{"formula": "amorphous phase of GeSe", "case": "reaction Ge-Se + NH3 → Ge-NH2 + H-Se of one molecule with one Ge-Se bond, at one 2.43 Å bond picked for a low transition state, with the attacked Ge bonded to 2 Se and 2 Ge, and the leaving Se to 2 Ge at an angle of 94° to the bond, in the product", "xc": "r2SCAN+rVV10", "remark": "a learned potential made the glass; other bonds change too", "distance between the attacked Ge and the leaving Se [angstrom]": 3.94, "Ge–N distance (attacked atom to the molecule's N) [angstrom]": 1.98, "N–H distance (N from the molecule, H the transferred atom) [angstrom]": 2.77, "interatomic distance between the departing Se and the migrating H [angstrom]": 1.48}